Calculated properties

r2SCAN run on CuSi (P63/mmc) finished: mass density = 5.52 g/cm3, energy of cohesion = 4.15 eV/atom, density of states at the Fermi level = 0.268 per eV per atom
r2SCAN run on NbIn2O5 (Pnma) finished: mass density = 6.52 g/cm3, decomposition energy ΔEd (compound minus competing phases) = 142 meV atom⁻¹, energy of cohesion = 5.31 eV/atom, density of states at the Fermi level = 0.19 per eV per atom
r2SCAN+U run on NbNi3O6 (Pna21) finished: mass density = 5.73 g/cm3, decomposition energy ΔEd (compound minus competing phases) = 45 meV atom⁻¹
PBEsol run on Rh5Co3 (P63/mmc) finished: mass density = 11.38 g/cm3, decomposition energy ΔEd (compound minus competing phases) = 56 meV atom⁻¹, density of states at the Fermi level = 1.18 per eV per atom
r2SCAN+rVV10 run on wurtzite MgSe (P63mc) finished: mass density = 3.29 g/cm3, energy of cohesion = 3.71 eV/atom [experiment: MgSe (phase not stated): density = 4.21 g/cm³, cohesive energy = 662 kJ/mol (heats of formation)]
r2SCAN+rVV10 run on MnCuOSe (P2/c) finished: mass density = 5.27 g/cm3, decomposition energy ΔEd (compound minus competing phases) = 127 meV atom⁻¹, energy of cohesion = 4.29 eV/atom, density of states at the Fermi level = 0.28 per eV per atom
r2SCAN run on ReK2Cl2F4 (I4/mmm) finished: mass density = 3.04 g/cm3, decomposition energy ΔEd (compound minus competing phases) = 60 meV atom⁻¹, energy of cohesion = 4.02 eV/atom
r2SCAN+rVV10 run on Sn4As2Se (Cmcm) finished: mass density = 6.29 g/cm3, decomposition energy ΔEd (compound minus competing phases) = 141 meV atom⁻¹, energy of cohesion = 3.29 eV/atom, density of states at the Fermi level = 0.40 per eV per atom
r2SCAN run on Pd2RhMn2 (Cmmm) finished: mass density = 9.81 g/cm3, decomposition energy ΔEd (compound minus competing phases) = 153 meV atom⁻¹, energy of cohesion = 4.32 eV/atom, density of states at the Fermi level = 0.44 per eV per atom
r2SCAN+rVV10 run on ordered Cs3Te0.5S0.5 (Imm2) finished: mass density = 3.25 g/cm3, decomposition energy ΔEd (compound minus competing phases) = 71 meV atom⁻¹, energy of cohesion = 2.16 eV/atom, density of states at the Fermi level = 0.37 per eV per atom
r2SCAN+rVV10 run on BiAu2AgO (Imma) finished: mass density = 11.42 g/cm3, decomposition energy ΔEd (compound minus competing phases) = 554 meV atom⁻¹, energy of cohesion = 3.17 eV/atom, density of states at the Fermi level = 0.18 per eV per atom
r2SCAN run on Ga2Mg2O5 (C2) finished: mass density = 4.98 g/cm3, decomposition energy ΔEd (compound minus competing phases) = 24 meV atom⁻¹, energy of cohesion = 5.09 eV/atom
r2SCAN+rVV10 run on FeGa2Te5 (R-3m) finished: mass density = 6.60 g/cm3, decomposition energy ΔEd (compound minus competing phases) = 136 meV atom⁻¹, energy of cohesion = 3.08 eV/atom, density of states at the Fermi level = 0.36 per eV per atom
r2SCAN+rVV10 run on In2PtGeS5 (P32) finished: mass density = 5.78 g/cm3, decomposition energy ΔEd (compound minus competing phases) = 53 meV atom⁻¹, energy of cohesion = 4.06 eV/atom
r2SCAN+U run on MoTiCrAuO6 (P21/c) finished: mass density = 6.75 g/cm3, decomposition energy ΔEd (compound minus competing phases) = 71 meV atom⁻¹, density of states at the Fermi level = 0.05 per eV per atom
PBEsol run on ordered W0.5Mo0.5O3 (Fm-3m) finished: mass density = 5.71 g/cm3, decomposition energy ΔEd (compound minus competing phases) = 58 meV atom⁻¹
r2SCAN run on NaTaWN4 (P-1) finished: mass density = 7.66 g/cm3, energy of cohesion = 5.90 eV/atom
r2SCAN+rVV10 run on Cr3OsO6F2 (Immm) finished: mass density = 6.47 g/cm3, decomposition energy ΔEd (compound minus competing phases) = 30 meV atom⁻¹, energy of cohesion = 5.45 eV/atom
r2SCAN run on SnCuTi2 (I4/mmm), NSP calculation finished: mass density = 7.04 g/cm3, energy of cohesion = 4.39 eV/atom, density of states at the Fermi level = 0.914 per eV per atom
r2SCAN run on Nb5O6 (P4/mmm) finished: mass density = 6.44 g/cm3, decomposition energy ΔEd (compound minus competing phases) = 132 meV atom⁻¹, energy of cohesion = 6.73 eV/atom, density of states at the Fermi level = 0.28 per eV per atom
r2SCAN+rVV10 run on YCoGaTe5 (P-1) finished: mass density = 5.98 g/cm3, decomposition energy ΔEd (compound minus competing phases) = 61 meV atom⁻¹, energy of cohesion = 3.77 eV/atom, density of states at the Fermi level = 0.23 per eV per atom
r2SCAN run on Ru4Fe3Cr (Pmm2), NSP calculation finished: mass density = 10.84 g/cm3, energy of cohesion = 5.03 eV/atom, density of states at the Fermi level = 0.899 per eV per atom
r2SCAN run on ScNbFe3Al (R3m) finished: mass density = 6.36 g/cm3, decomposition energy ΔEd (compound minus competing phases) = 40 meV atom⁻¹, energy of cohesion = 4.87 eV/atom, density of states at the Fermi level = 0.82 per eV per atom
r2SCAN run on Cu2TiO4 (P1) finished: mass density = 5.48 g/cm3, decomposition energy ΔEd (compound minus competing phases) = 99 meV atom⁻¹, energy of cohesion = 5.17 eV/atom